Simulation summary

Formula & Space group & Functional & Computed smallest direct gap [eV] \\
\hline
La7YO12 & Pm & B3PW91 & 4.447 \\